- a-InGaO (In:Ga = 3:1), In atom (neighbours O at 2.03, 2.03, 2.10 and 2.13 Å; nearest metal Ga at 3.12 Å; 5.31 Å from the defect) at an O vacancy (charge +1; the missing O was bonded to 2 In and 1 Ga; nearest metals Ga at 2.0 Å, In at 2.3 Å, In at 2.4 Å, Ga at 2.9 Å and In at 3.5 Å): DFT-r2SCAN (remark: a learned potential made the glass; it may ionize in a larger cell; this form is never the stable one in HSE06) s-projected atomic spin population (PAW sphere) 0.007 electrons, p contribution to the atom's net spin in its projector augmented-wave (PAW) sphere 0.001 electrons, d-projected spin population within the atomic PAW sphere 0.001 electrons
- aqueous [Fe(C4H4O5)(H2O)4]⁺, octahedral, sextet, ligand bound by 1 alcohol O and 1 carboxyl O, protonated at carboxyl O; ligand, in any protonation state: L-malate: B3LYP-D4/C-PCM with 12 explicit outer waters mean bond length from Fe to the ligand's alcohol O 1.896 Å, mean coordination bond length ⟨Fe–O(carboxyl)⟩ 2.033 Å, mean Fe–O(water) bond distance 2.089 Å, number of hydrogen bonds accepted from the solute by outer-shell water molecules 8, number of hydrogen bonds donated to the solute by outer-shell water molecules 4
- OH-terminated amorphous InGaZnO4 (6.9 OH nm⁻²), surface Zn atom (bonded to 3 O, and to O of the adsorbate; 1.1 Å below the adsorbate-free surface's top heavy atom) beside the adsorbed product of the step O-ZnEt* + H2O → O-Zn(OH)* + C2H6 (earlier: ZnEt2 binds at O-H and loses Et as C2H6), at a coverage of 0.86/nm²: r2SCAN ΔSCF on r2SCAN+rVV10 geometries (remark: its lab check passed, but had no case like this; one small patch, and a learned potential made the glass; the surface is metastable, as it has a lower form; its calibration, in a metal, may not carry over; the product may have lower forms) Zn 2p3/2 XPS binding energy referred to the vacuum level of the surface before adsorption and calibrated to a single measured peak 1026.21 eV
- H interstitial in amorphous In-Ga-Zn-O (In:Ga:Zn = 1:4:1), EF at the CBM, referenced to ½H2: DFT-r2SCAN (remark: a learned potential made the glass; not checked against measurements) spread (σ) between samples of the formation energy at the lowest-energy site, charge state +1 0.16 eV, standard deviation among samples of the energy of formation at the energetically most favourable site for charge -1, considering only hydridic H at charge -1 0.26 eV
- hydrogenated amorphous silicon carbon nitride (SiCN:H) with 39 at.% H (model composition Si36N22C28H54), reaction Si-CH3 + CH3OH → Si-OCH3 + CH4 of one molecule with one Si-CH3 bond, for cleavage of one typical 1.87 Å bond between the attacked Si center with 1 H and 3 C ligands and a leaving C connected to 3 H and 1 Si at 105, 113 and 114 degrees to that bond: rev-vdW-DF2 on r2SCAN+rVV10 geometries (remark: not checked against measurements; the glass is a bond-switching model) reactant complex energy with respect to the isolated molecule and the empty glass -0.63 eV
- gas-phase reaction AlH2(MeCp) → AlH + cyclo[C(CH3)CHCH2CHCH]: PBE0-D3(BJ) (remark: a bond opens before this saddle, over an unknown barrier) ν‡ (magnitude of the imaginary frequency) 754 cm^-1, breaking Al-C bond distance at the TS 2.375 Å, breaking Al-H bond distance at the TS 1.773 Å, C···H distance in the TS geometry (bond making) 1.381 Å
- the gas-phase dissociation MoOCl(NEt2)⁻ → MoOCl⁻ + NEt2: ωB97M-V//ωB97X-D3(BJ) (remark: not checked against measurements; a ground state's spin is unsure) D(0 K) 3.22 eV
- a (001) superlattice of rutile TiO2 and SnO2, 3 and 1 cation planes in turn, stress-free, space group Imma, the ideal rutile cell's axes a ≤ b: DFT-PBEsol (remark: the same calculation in PBEsol on the r2SCAN+rVV10 structure missed its lab check) high-frequency dielectric constant along a 6.14, ε∞ along b 6.14, optical dielectric constant along the c axis 7.24
- one Ni adatom on free-standing monolayer 1H-MoS2 with one Mo replaced by Nb, at the saddle point for penetration through the sheet: r2SCAN+rVV10 (remark: the path crosses beside the opening) energy penalty for distorting the sheet 2.90 eV
- the gas-phase dissociative ionization e⁻ + InH2(OH) → InH(OH)⁺ + H + 2 e⁻: r2SCAN-D4//ωB97X-D3(BJ) (remark: not checked against measurements) thermochemical threshold Eth(0 K) 10.02 eV
- gaseous ReF, name: rhenium monofluoride: r2SCAN-D4//ωB97X-D3(BJ) (remark: not checked against measurements; includes a large, rough spin-orbit shift; a ground state's spin is unsure) vertical IP 7.99 eV, adiabatic IE 7.96 eV, vertical electron affinity EA_v 1.02 eV, adiabatic electron affinity (AEA) 1.23 eV
- gaseous Ni(PF3)3, name: tris(trifluorophosphine)nickel: ωB97X-D3(BJ) ZPE 0.867 eV
- an adlayer of NH2 on Co/Si-terminated CoSi(100), 1.17 nm² cell: optB88-vdW//rev-vdW-DF2 (remark: not checked against measurements) mean energy of formation per adsorbate from NH3(g) and H2(g) at 0.9 per nm² -0.96 eV, mean energy of formation per adsorbate from NH3(g) and H2(g) at 3.4 per nm² -0.86 eV, mean energy of formation per adsorbate from NH3(g) and H2(g) at 5.1 per nm² -0.78 eV, mean energy of formation per adsorbate from NH3(g) and H2(g) at 6.8 per nm² -0.60 eV
- Al(CH2CHCH2)(C2H5)* dissociation into Al(CH2CHCH2)* and C2H5* on the Al/Co-terminated CoAl(110) surface: r2SCAN+rVV10//rev-vdW-DF2 (remark: the same calculation in rev-vdW-DF2 missed its lab check; the slab's lower magnetic state isn't used) activation energy from the adsorbed reactant 1.05 eV
- bare TiN(100), reaction [C6H6N]* + SiH2I2 → I* + [C6H6N]SiH2I* at a full inhibitor layer of aniline (bound by aniline → C6H6N* + ½ H2; 4.5 per nm²), less one molecule per cell,, 1.78 nm² cell, gas at 10 Pa: transition-state theory on rev-vdW-DF2//r2SCAN+rVV10 (remark: not checked against measurements; with estimated vibrations) log10 of the surface reaction rate constant relative to the adsorbed state, k in s⁻¹, T = 400 °C 3.5
- wurtzite aluminum nitride, P dopant on an Al site (PAl), +1 charge state, S = 1/2, symmetry close to Cs: PBEsol on HSE06 geometries (remark: this charge is never the stable one) total spin-up minus spin-down population of the Al atoms 0.25 electrons, total spin-up minus spin-down population of the N atoms 0.42 electrons, total spin-up minus spin-down population of the P atoms 0.33 electrons